Simulation summary

## chalcopyrite TlCuSe2, r2SCAN-optimized geometry
LAK results
remark: its Fermi surface is small, so slight doping could change this greatly; it has a gap, or nearly one, in some functional, so may be no metal
ballistic conductance per area (across the (001) plane): 0.00254 ×10¹⁵ S/m²
ballistic conductance per area (across the (100) plane): 0.00342 ×10¹⁵ S/m²
ballistic conductance per area (across the (110) plane): 0.00362 ×10¹⁵ S/m²
ballistic conductance per area (across the (101) plane): 0.00340 ×10¹⁵ S/m²
ballistic conductance per area (across the (111) plane): 0.00358 ×10¹⁵ S/m²

## Li2IrIn (space group F-43m)
r2SCAN results
remark: not checked against measurements
ballistic conductance per area (across the (001) plane): 0.663 ×10¹⁵ S/m²
ballistic conductance per area (across the (110) plane): 0.640 ×10¹⁵ S/m²
ballistic conductance per area (across the (111) plane): 0.635 ×10¹⁵ S/m²
ballistic conductance per area (mean over all planes): 0.650 ×10¹⁵ S/m²